Calculated properties

Q: What does RPBE at r²SCAN's lattice give for C_O-S_O in α-quartz SiO2 (P3_221) (charge 0, C1 symmetry)?
A: The bond length r(C–S) in the defect centre is 1.779 Å.